Os2Al3 (I4/mmm, tetragonal), after r2SCAN structural relaxation / r2SCAN / (ρ₀λ)_a, constant mean free path: 12.3 ×10⁻¹⁶ Ω m² / ρ₀λ product along c (constant mean free path approximation): 40.5 ×10⁻¹⁶ Ω m² / resistivity-mean free path product ρλ in the constant-λ approximation (from the orientationally averaged conductivity): 16.0 ×10⁻¹⁶ Ω m²
Nb5Pt3O (P6_3/mcm, hexagonal), after r2SCAN structural relaxation / r2SCAN / (ρ₀λ)_a, constant mean free path: 26.7 ×10⁻¹⁶ Ω m² / ρ₀λ product along c (constant mean free path approximation): 11.7 ×10⁻¹⁶ Ω m² / resistivity-mean free path product ρλ in the constant-λ approximation (from the orientationally averaged conductivity): 18.7 ×10⁻¹⁶ Ω m²
gamma-TiCu (P4/nmm, tetragonal) / PBEsol (remark: not checked against measurements) / (ρ₀λ)_a, constant mean free path: 9.46 ×10⁻¹⁶ Ω m² / ρ₀λ product along c (constant mean free path approximation): 13.9 ×10⁻¹⁶ Ω m² / ρλ averaged over directions at constant λ: 10.6 ×10⁻¹⁶ Ω m²
Li3Pd (Fm-3m), r2SCAN structure / r²SCAN with spin–orbit coupling / ρλ at constant λ: 13.2 ×10⁻¹⁶ Ω m²
L12 ScRh3 / TASK (remark: not checked against measurements) / ρλ at constant λ: 7.93 ×10⁻¹⁶ Ω m²
Rb2Au3Tl (Pmma), r2SCAN structure, axes a < b < c / r2SCAN / (ρ₀λ)_a, constant mean free path: 66.8 ×10⁻¹⁶ Ω m² / ρλ along the b axis at constant λ: 138 ×10⁻¹⁶ Ω m² / ρ₀λ product along c (constant mean free path approximation): 130 ×10⁻¹⁶ Ω m² / resistivity-mean free path product ρλ in the constant-λ approximation (from the orientationally averaged conductivity): 100 ×10⁻¹⁶ Ω m²
HfPtAl (P-62c), r2SCAN structure / HSE06 / (ρ₀λ)_a, constant mean free path: 54.6 ×10⁻¹⁶ Ω m² / ρ₀λ product along c (constant mean free path approximation): 18.8 ×10⁻¹⁶ Ω m² / resistivity-mean free path product ρλ in the constant-λ approximation (from the orientationally averaged conductivity): 33.4 ×10⁻¹⁶ Ω m²
pyrite-type osmium dioxide, after r2SCAN structural relaxation / LAK / ρλ at constant λ: 15.0 ×10⁻¹⁶ Ω m²